{"formula": "Cd3Hg2S2Se3", "sg": "Cm", "xc": "Stillinger-Weber (force field)", "S-wave velocity of the polycrystalline material [km s⁻¹]": 2.100, "ΘD (elastic) [K]": 233.4}